Computed values

Formula; Symmetry; Case; Theory; Remark; Result
near-interface V_P at the HfO2/InP(001) interface, In-terminated; -; 2.0 Å into the InP from interface 2, the lower cation-terminated (001) face of InP against HfO2, at a site bonded to 4 In, Fermi level at the VBM of InP, against black P; HISS; "one site in one model; the defect moves or rebonds away from this site; not converged with the cell's size; not checked against measurements"; formation energy (charge -3) 8.34 eV
diffusion of the O vacancy along the (101) twin boundary in monoclinic HfO2; -; charge 0; r2SCAN; "this method missed its lab check; not relaxed in its magnetic state"; segregation energy from the same defect in bulk HfO2 (negative if bound) -0.83 eV
SiO2(101) (α-cristobalite, 4.9 single silanols/nm²); -; reaction O-H* + Si(OMe)4 + MeNH2 → O-Si(OMe)3* + MeOH + MeNH2 (first ligand exchange), 1.63 nm² cell; transition-state theory on HSE06-D3(BJ)//r2SCAN+rVV10; "r2SCAN+rVV10 missed its lab check on barriers; the products lie above the transition state"; "log10 of the rate constant of crossing the barrier in s⁻¹ (from the adsorbed state, 100 °C) 4.6; log10 of the rate constant of crossing the barrier in s⁻¹ (from the adsorbed state, 200 °C) 6.1; log10 of the rate constant of crossing the barrier in s⁻¹ (from the adsorbed state, 300 °C) 7.1; log10 of the rate constant of crossing the barrier in s⁻¹ (from the adsorbed state, 400 °C) 7.8"
rhombohedral LiNbO3; R3c; Ag_i defect; G0W0 from r2SCAN + r2SCAN relaxation energies; "a lower state may be missing; less sure for a partly filled d or f shell; an unsure finite-size correction; a charge may not be stable; the host's gap is unsure; the guest may have taken a host atom's site; not converged with the cell's size; not checked against measurements"; transition level above valence band (+5/+4) 0.94 eV
amorphous In-Zn oxide (In:Zn = 1:1); -; Zn atom (bonded to 4 O at 1.88 to 2.10 Å), defect-free, quenched sample 7; r2SCAN with semicore states; "such values missed their lab check; a learned potential made the glass"; quadrupole coupling C_Q of ⁶⁷Zn -22.7 MHz
bare Pt(111) surface; -; ordered monolayer of the phosphonic acid C8H19O3P (R-PO(OH)2 → RPO3* + H2, R = octyl), 3.75 molecules per nm², 1 per cell; rev-vdW-DF2; not checked against measurements; "reaction energy per molecule (from the uncoated surface and the gas, negative if favourable) -0.39 eV; reaction energy per area (from the uncoated surface and the gas, negative if favourable) -1.5 eV/nm²; work function of the uncoated surface 5.99 eV"
cubic Nb; Im-3m; O_i at the pure edge dislocation, b = (1/2)⟨111⟩,, Burgers vector 1/2⟨111⟩, line along ⟨112⟩, glide plane (110), one defect per 8.0 Å of line; PBEsol; -; "distance from O to its nearest atom (in the bulk) 2.03 Å; Löwdin charge of O (in the bulk) -0.52 e"
hydrogenation of hfac* by N2H4* to hfacH* and NH2NH* on Rh(100); -; Hhfac: hexafluoroacetylacetone (enol), hfac: hexafluoroacetylacetonate; harmonic transition-state theory on optB88-vdW//rev-vdW-DF2; the same calculation in rev-vdW-DF2 missed its lab check on barriers; log10 of the backward rate constant in s⁻¹ (300 °C, per site at unit coverages) 9.6
hydroxylated wz-ZnO(0001) with 5.6 bridging OH per nm²; -; reaction O-H* + Zn(acac)2 → O-Zn(acac)* + Hacac (first ligand exchange), 1.08 nm² cell; RPBE//r2SCAN+rVV10; "not checked against measurements; the polar slab has an unscreened field"; "reaction energy (from the separated reactants to the separated products) 0.52 eV; reaction energy (from the separated reactants to the adsorbed products, before desorption) 1.07 eV; desorption energy of the gaseous product -0.56 eV"
fully NH-covered TiN(111), with NH on the N sites that continue the bulk lattice; -; "surface N atom (bonded to 3 Ti, and to Si of the adsorbate; 0.1 Å above the adsorbate-free surface's top heavy atom) beside the adsorbed product of the step N-H* + SiH(NMe2)3 → N-SiH(NMe2)2* + HNMe2, coverage 1.08 per nm²"; r2SCAN+rVV10; "an idealized termination; the product may have lower forms"; "shortest bond length N-Ti 2.06 Å; longest bond length N-Ti 2.10 Å; bond length N-Si (to the adsorbate) 1.71 Å"
amorphous gallium zinc oxide with an atomic Ga:Zn ratio of 1:1; -; "O atom (neighbours Ga at 1.88 Å (which has 4 O), Ga at 1.88 Å (4 O), Ga at 1.89 Å (4 O); 2.84 Å from the defect) at an O vacancy holding one H (charge +1; as H on metal; the missing O was bonded to 1 Ga and 3 Zn; nearest metals Zn at 2.0 Å, Zn at 2.0 Å, Ga at 2.1 Å, Zn at 2.1 Å and Ga at 3.2 Å)"; r2SCAN; "not checked against measurements; a learned potential made the glass; without the cell's charged background, about 0.2 eV higher per unit of positive charge; with the core hole its sign may differ"; "initial-state O 1s binding-energy shift (relative to its element's mean in the defect-free film) 0.48 eV; initial-state O 1s binding-energy shift (relative to the same atom without the defect) 0.63 eV"
rhombohedral GaInO4Zn; R3m; Be_In defect, ordered model, charge -1, Be relaxed off the site, no free-carrier scattering, 1e20 defects/cm³; HSE06 (partly with r2SCAN force constants) + T-matrix and Boltzmann transport; "the same calculation in r2SCAN missed its lab check on dopants that give free carriers; the defect's scattering is probably a little low; the real, disordered material conducts heat much less well"; mean phonon-defect scattering rate from the force-constant change alone (1.5 THz) 1.8 ns⁻¹
β-Si3N4(0001) slab covered with 6.0 F/nm² and 6.0 NH/nm²; -; "etch step (*N)2SiF2 + HCl(g) → (*N)SiClF2 + *NH (HCl breaking the Si-N back bond; once the site has reacted with 1 HF; the site also has a dative bond to *NH2), 1.50 nm² cell"; HSE06-D3(BJ)//r2SCAN+rVV10 with a CCSD(T) cluster correction; "not checked against measurements; other bonds change too"; reaction energy (from the separated reactants to the product) -0.92 eV
cubic Cu; Fm-3m; vacancy-mediated migration of Os, on Cu's site, paired with a vacancy of Cu; optB86b-vdW on r2SCAN geometries; not checked against measurements; "migration barrier (in all three dimensions) 1.46 eV; top of the highest hop in which the guest moves (above the lowest guest-vacancy pair) 1.46 eV; solute-vacancy binding energy (positive if they attract) 0.03 eV"
Ir at the Mo(001)/TiN(001) coincidence interface; -; one solute atom per 0.79 nm², matched at 8:9 surface cells, rotated by 45°, TiN strained by -0.7% and -0.7%; RPBE; "the same calculation in r2SCAN missed its lab check; an idealized interface, with no sites tried inside the TiN"; Rice-Wang change in the work of separation per solute atom (negative if embrittling) (solute on the Mo fracture surface) 1.10 eV
P-4m2 phase of Si3Ge with antimony substituted for 1.04% of its silicon atoms (3.8×10²⁰ dopants per cm³); -; ordered alloy, periodic array of neutral dopants, site beside 2 Si and 2 Ge, at the undoped r2SCAN lattice, site symmetry mm2; r2SCAN; "the same calculation in HSE06 missed its lab check; another form is close in energy, and other methods may prefer it"; change from spin-orbit coupling in the optical effective mass (undoped host with as many electrons in rigid bands) 0.0 %
orthorhombic N2OSi2; Cmc2_1; B_Si–N_O center, charge +2, C1 symmetry, local vibrational mode: the 2nd highest of 2; r2SCAN; "its lab check passed, but had no case like this; the ground state's spin is unsure"; "harmonic wavenumber 1397 cm-1; harmonic wavenumber (¹⁵N in place of ¹⁴N at the defect's N) 1379 cm-1; harmonic wavenumber (¹⁰B in place of ¹¹B at the defect's B) 1401 cm-1; harmonic wavenumber (¹⁵N in place of ¹⁴N at an N 1.28 Å from the defect's N) 1376 cm-1"
3C-CSi; F-43m; V_C–H_i center, 3C polytype, charge +1, Cs but nearly C2v symmetry, local vibrational mode: the highest of 2, mainly a stretch of Si-H; r2SCAN; rough, as the stretch pulls hard on its neighbours; "isotope shift of the harmonic wavenumber (D in place of the defect's H) -402.9 cm-1; harmonic H/D wavenumber ratio (D in place of the defect's H) 1.362"
α-Al2O3; R-3c; F_O–Y_Al center, charge +1, atom: O with 3 Al at 1.84 to 1.94 Å and 1 Y at 2.28 Å, 2.3 Å from the defect; HSE06 ΔSCF on r2SCAN geometries; such values missed their lab check; core-level O 1s binding-energy shift (relative to the perfect crystal) 0.19 eV
decomposition of N2H4* to NH2NH* + H* over Mo(321) in the presence of coadsorbed cyclopentadienyl (Cp) at 2.4 nm⁻²; -; 1.67 nm² cell; optB88-vdW//rev-vdW-DF2; "the same calculation in rev-vdW-DF2 missed its lab check on clean surfaces' barriers; the layer has a lower arrangement that the search missed"; "activation barrier from the adsorbed reactant 0.44 eV; reverse activation barrier from the separately adsorbed products 1.22 eV"
protolysis WOF4 + (CH3)3CNH2 → WO((CH3)3CNH)F3 + HF (gas phase); -; -; PBE0-D3(BJ)//ωB97X-D3(BJ); the same calculation in ωB97M-V missed its lab check on transition metals' reaction enthalpies; reaction enthalpy at 298 K 18.5 kJ/mol
α-quartz GeO2; P3_121; Al_Ge–Y_Ge center, in its lowest form at each charge; r2SCAN; not checked against measurements; "relaxation volume (charge -1, Fermi level at the valence band top) 20.6 Å³; relaxation volume (charge -1, Fermi level at the conduction band bottom) 14.0 Å³"
clean c-TaN(100) with a distorted structure; -; "Se atom (in HSe; bonded to H, and to 2 Ta of the surface) of reacted H2Se (split into HSe (on Ta) and H (on N)), coverage 0.65 per nm²"; r2SCAN on r2SCAN+rVV10 geometries; "the thin slab distorts; the surface is metastable, as it has a lower form; other products may be lower"; "Bader charge of Se (ground state) -0.41 e; Bader charge of Se (with the core hole, counting its charge) -0.21 e; adsorbate's gain of Bader electrons with the core hole (which overstates the charge transfer) 0.55"
vapor-phase oxidative addition (OA) step Ru(CH2CHCHCH2)(CO)2 + CH3OH → RuH(CH2CHCHCH2)(CH3O)(CO)2; -; -; ωB97X-D3(BJ); -; "activation entropy at 298 K and 1 bar (from separated reactants, singlet path) -174.9 J/(mol K); zero-point contribution to the activation enthalpy (from separated reactants, singlet path) -6.9 kJ/mol"
Si0.5Ge0.5(100), dimers OH-terminated on Si and H-terminated on Ge, alternating sides along the row; -; "band of the Si-O stretch of OH bonded to Si (mixed with the bend of OH bonded to Si; motion of the slab's own bonds; the lower in wavenumber of 2 such; 3 modes per cell) at the reacting site before the step O-H* + HfCl4 → O-HfCl3* + HCl, 1.2 nm² cell"; PBEsol; "not checked against measurements; one random arrangement of the alloy"; infrared intensity (per cell, field normal to the surface) 220 km/mol
vapor-phase oxidative addition (OA) step IrCl3 + CH3CH2I → Ir(C2H5)Cl3I; -; -; ωB97X-D3(BJ); -; "activation entropy at 298 K and 1 bar (from separated reactants, singlet path) -198.7 J/(mol K); zero-point contribution to the activation enthalpy (from separated reactants, singlet path) -1.5 kJ/mol"
hexagonal AlCTi2; P6_3/mmc; vacancy-mediated migration of vanadium, starting from V on Al's site and a vacancy of Al, whose lowest pair has V moved to Ti's site; r2SCAN; "this method missed its lab check; an upper bound"; activation energy of diffusion at a fixed vacancy concentration 0.85 eV
F penetration into RuAl(110) (Al/Ru termination); -; the most weakly bound atom of an adsorbed layer of 5.3 F atoms/nm² (4 per cell), with the others left on the surface, from its most stable site on the surface to that up to 2.15 Å deep; r2SCAN+rVV10 + harmonic transition-state theory on rescaled rev-vdW-DF2 geometries and vibrations; "not checked against measurements; the slab may have a lower magnetic state"; "log10 of the rate constant in s⁻¹ (200 °C) -34.6; log10 of the rate constant in s⁻¹ (300 °C) -26.4; log10 of the rate constant in s⁻¹ (400 °C) -20.7"
BP on WSSe in AbA Ba stacking, WSSe ordered S-W-Se from the bottom; -; sites lettered from the bottom, anions in capitals, strained to a common lattice; r2SCAN+rVV10; not checked against measurements; "valence band maximum relative to the vacuum above (at K) -5.246 eV; share of the valence band maximum on layer 1 from the bottom 100 %; share of the valence band maximum on layer 2 from the bottom 0.00 %; conduction band minimum relative to the vacuum above (at K) -4.218 eV; share of the conduction band minimum on layer 1 from the bottom 5 %; share of the conduction band minimum on layer 2 from the bottom 95 %"
a single Cu adatom on Al(111) with Zn in a quarter of its top layer; -; -; transition-state theory on RPBE with r2SCAN+rVV10's prefactor; "not checked against measurements; the added element's arrangement is assumed; only a scale, as the barrier is under 3 kT"; rate per path of hopping in the easiest direction (400 °C) 2.3e+11 s⁻¹
Ru(0001)/double-layer graphene coincidence interface containing Zn; -; one solute atom per 0.82 nm², matched at 13:16 surface cells, rotated by 13.9°, graphene strained by -1% and -1%; rev-vdW-DF2; "the same calculation in r2SCAN missed its lab check; an idealized interface, with no sites tried inside the graphene"; Rice-Wang change in the work of separation per solute atom (negative if embrittling) (solute on the graphene fracture surface) 1.59 eV
polar Pca2_1 Hf0.5Zr0.5O2(111) slab between the (0001) faces of two ruthenium electrodes shorted together; -; 6 cation planes thick, ordered alloy, hcp Ru strained to fit the film, abrupt single-domain model, polarization counted from cubic fluorite, with W in place of the metal of the electrode's first plane at its top interface; PBEsol with a finer k-mesh on r2SCAN+rVV10 geometries; not checked against measurements; energy difference between the polarities (polarized up minus down) 0.03 J/m²